PET-OMat-S (machine-learned potential) predicts that keatite (silicon dioxide) (ε_[110] = -4.5%, uniaxial) has an energy relative to the unstrained cell of 5.815 meV/atom and a uniaxial stress, positive in tension of -2.668 GPa.
MACE-MPA-0 (machine-learned potential) gives Sc6Ru4CuAu (I4/mmm) (+1.5% shear strain between [100] and [001]) an energy relative to the unstrained cell of 0.550 meV/atom and a shear stress of 0.683 GPa.
MACE-MPA-0 (machine-learned potential) gives GaNi₉Sc₂ (P4/mmm, tetragonal) ((001) in-plane biaxial strain of -1.2%) an energy relative to the unstrained cell of 2.194 meV/atom and a mean in-plane stress, positive in tension of -2.403 GPa.
MACE-MPA-0+D3(BJ) (machine-learned potential) gives 4H-tin(IV) sulfide (ε_[112̄0] = +2%, uniaxial) an energy relative to the unstrained cell of 3.291 meV/atom and a uniaxial stress, positive in tension of 2.337 GPa.
DFT-PBEsol gives beta-magnesium pyrovanadate (ε_[010] = -0.5%, uniaxial) an energy relative to the unstrained cell of 0.099 meV/atom and a uniaxial stress, positive in tension of -0.538 GPa.
MS-B86bl predicts that SeSn₃Te₂ (I4/mmm, tetragonal) (ε_[001] = +1.5%, uniaxial) has an energy relative to the unstrained cell of 2.485 meV/atom and a uniaxial stress, positive in tension of 1.700 GPa.
rVV10 gives C₁₈H₁₀Cl₂O₂S₂ (P1̄, triclinic) (ε_[100] = +0.75%, uniaxial) an energy relative to the unstrained cell of 0.021 meV/atom and a uniaxial stress, positive in tension of 0.080 GPa.
SevenNet-l3i5+D3(BJ) (machine-learned potential) gives CdHg₃S₄ (R3m, rhombohedral) (under uniaxial strain of +2.4% in the [112̄0] direction, other dimensions fixed) an energy relative to the unstrained cell of 3.522 meV/atom and a uniaxial stress, positive in tension of 1.800 GPa.
DFT-PBEsol predicts that Ga₂Mn₂Si (P3̄m1, trigonal) ((0001) in-plane biaxial strain of -1%) has an energy relative to the unstrained cell of 3.244 meV/atom and a mean in-plane stress, positive in tension of -3.601 GPa.
BEEF-vdW gives Hg4ZnSe2Te3 (R3m) (+1.5% shear strain between [0001] and [1-100]) an energy relative to the unstrained cell of 0.300 meV/atom and a shear stress of 0.162 GPa.
CHGNet 0.3.0 (machine-learned potential) gives Mg₄O₇Zn₃ (R3m, rhombohedral) ((112̄0) in-plane biaxial strain of -4.5%) an energy relative to the unstrained cell of 36.23 meV/atom and a mean in-plane stress, positive in tension of -13.77 GPa.
PET-MAD-S 1.6 (machine-learned potential) gives Cd2Zn4STe2Se3 (Cm) (-2% biaxial strain in the (001) plane) an energy relative to the unstrained cell of 6.935 meV/atom and a mean in-plane stress, positive in tension of -2.161 GPa.
DFT-r2SCAN gives MgO₂Zn (P3m1, trigonal) (ε_[112̄0] = +3%, uniaxial) an energy relative to the unstrained cell of 4.207 meV/atom and a uniaxial stress, positive in tension of 3.735 GPa.
PET-OMAD-S+D3(BJ) (machine-learned potential) predicts that SSeSi (P2₁/c, monoclinic) (ε_[001] = -1%, uniaxial) has an energy relative to the unstrained cell of 0.479 meV/atom and a uniaxial stress, positive in tension of -0.654 GPa.
DFT-r2SCAN gives RbSc₅Se₄Te₄ (Cm, monoclinic) ((001) in-plane biaxial strain of +2.4%) an energy relative to the unstrained cell of 7.447 meV/atom and a mean in-plane stress, positive in tension of 1.717 GPa.
PET-OMat-S (machine-learned potential) predicts that Ta2Nb2SiC2 (R3m) (+1.2% biaxial strain in the (0001) plane) has an energy relative to the unstrained cell of 3.169 meV/atom and a mean in-plane stress, positive in tension of 2.913 GPa.
DFT-HSE06 gives Ti2Sn (P63/mmc) (+2.4% biaxial strain in the (10-10) plane) an energy relative to the unstrained cell of 15.58 meV/atom and a mean in-plane stress, positive in tension of 5.434 GPa.
DFT-r2SCAN predicts that Cl₂F₁₂KRb (R3̄, rhombohedral) (biaxially strained by +2% in the (112̄0) plane, cell otherwise fixed) has an energy relative to the unstrained cell of 0.209 meV/atom and a mean in-plane stress, positive in tension of 0.876 GPa.
SevenNet-0 (machine-learned potential) gives Mg₂SnY₃ (P3̄m1, trigonal) ((0001) in-plane biaxial strain of -1.2%) an energy relative to the unstrained cell of 1.895 meV/atom and a mean in-plane stress, positive in tension of -0.937 GPa.
DFT-PBEsol predicts that AlGaZn₈ (C2/m, monoclinic) (biaxially strained by -1.5% in the (001) plane, cell otherwise fixed) (remark: doubtful) has an energy relative to the unstrained cell of 4.265 meV/atom.
PET-MAD-S 1.6 (machine-learned potential) gives Al₅AsIn₂Sb₆ (R3m, rhombohedral) ((0001) in-plane biaxial strain of -3%) an energy relative to the unstrained cell of 17.82 meV/atom and a mean in-plane stress, positive in tension of -3.315 GPa.
rev-vdW-DF2 gives AlGa₃SSe₃ (P3m1, trigonal) (biaxially strained by +1.5% in the (0001) plane, cell otherwise fixed) an energy relative to the unstrained cell of 3.382 meV/atom and a mean in-plane stress, positive in tension of 1.667 GPa.
PET-OMat-S (machine-learned potential) gives Ag₆Co₃Cu₆Ru (Pm, monoclinic) (ε_[100] = -0.5%, uniaxial) an energy relative to the unstrained cell of 0.141 meV/atom and a uniaxial stress, positive in tension of -0.615 GPa.
AM05 gives stannite Cu2HgSnSe4 (I-42m) (+1% biaxial strain in the (001) plane) an energy relative to the unstrained cell of 0.807 meV/atom and a mean in-plane stress, positive in tension of 0.507 GPa.
PET-OMAD-S+D3(BJ) (machine-learned potential) gives Be₂F₃I (Cm, monoclinic) (ε_[010] = +1%, uniaxial) an energy relative to the unstrained cell of 0.566 meV/atom and a uniaxial stress, positive in tension of 1.003 GPa.
DFT (LDA) predicts that InBi (P4/nmm) (+2.4% biaxial strain in the (110) plane) (remark: doubtful) has an energy relative to the unstrained cell of 7.052 meV/atom.
DFT-PBEsol predicts that BaCa2GaO4F (I4/mcm) (-3% biaxial strain in the (001) plane) has an energy relative to the unstrained cell of 18.16 meV/atom and a mean in-plane stress, positive in tension of -7.270 GPa.
PBEsol+D3(BJ) gives GeO₄Si (I4₁md, tetragonal) ((001) in-plane biaxial strain of -3%) an energy relative to the unstrained cell of 25.49 meV/atom and a mean in-plane stress, positive in tension of -16.28 GPa.
EAM (force field) predicts that Co7Pt (Fm-3m) (+3% biaxial strain in the (001) plane) has an energy relative to the unstrained cell of 6.323 meV/atom and a mean in-plane stress, positive in tension of 2.563 GPa.
SevenNet-0 (machine-learned potential) predicts that Cd3HgS4 (R3m) (+3% biaxial strain in the (11-20) plane) has an energy relative to the unstrained cell of 10.34 meV/atom and a mean in-plane stress, positive in tension of 2.206 GPa.
DFT-PBEsol predicts that NaTaF₆ (sodium hexafluorotantalate) (Fm3̄m, cubic) ((111) in-plane biaxial strain of +2%) has an energy relative to the unstrained cell of 0.866 meV/atom and a mean in-plane stress, positive in tension of 0.399 GPa.
PET-MAD-S 1.6+D3(BJ) (machine-learned potential) gives orthorhombic silver aluminum oxide ((001) in-plane biaxial strain of -0.5%) an energy relative to the unstrained cell of 0.246 meV/atom and a mean in-plane stress, positive in tension of -0.578 GPa.